{"compound": "Pt4Sc4Mg3Li", "space_group": "P-1", "method": "r2SCAN meta-GGA", "average distance d_avg from Li to the 12 nearest atoms [Å]": 2.924}